First-principles data

* the reaction CH3CC* + O* → CH2CC* + OH* on Ru(0001): RPBE//rev-vdW-DF2 activation barrier from reactants adsorbed at infinite separation 1.57 eV